crystal  symmetry  theory  average distance between N and its 6 nearest neighbours [Å]
AlTi4CNO  Imm2  r2SCAN meta-GGA  2.077
SnZrCa2N4  P2/m  r2SCAN meta-GGA  2.374